Simulation summary

r²SCAN run on monoclinic HfO2 (P21/c), Sc on Hf's site next to interstitial Cu, charge +2 finished: atoms-in-molecules (AIM) charge of one hafnium atom 3.1 Å from the defect's center = 2.67 e, atoms-in-molecules (AIM) charge of one oxygen atom 3.2 Å from the defect's center = -1.34 e, atoms-in-molecules (AIM) charge of one hafnium atom 3.4 Å from the defect's center = 2.67 e, atoms-in-molecules (AIM) charge of one oxygen atom 3.6 Å from the defect's center = -1.36 e, atoms-in-molecules (AIM) charge of one hafnium atom 3.9 Å from the defect's center = 2.61 e, atoms-in-molecules (AIM) charge of one oxygen atom 4.1 Å from the defect's center = -1.36 e